Computed values

A sheet of MgSbS3 was studied in DFT (PBE), where its maximum zone-centre phonon frequency ω_max of the modelled cell equals 365.6 1/cm.

tetragonal In2PN (P-4m2) was studied in MACE-MPA-0 (machine-learned potential), where its maximum zone-centre phonon frequency ω_max of the modelled cell equals 417.9 1/cm and its E_mix (ref. InP and InN, both F-43m) equals 118.0 meV per atom.